DFT results

Q: What does SG4 give for SnPbAuI7 (P1)?
A: The excess enthalpy over a mechanical mixture of P-1 Pb2AuI7 and P-1 Sn2AuI7 is 0.136 meV atom⁻¹.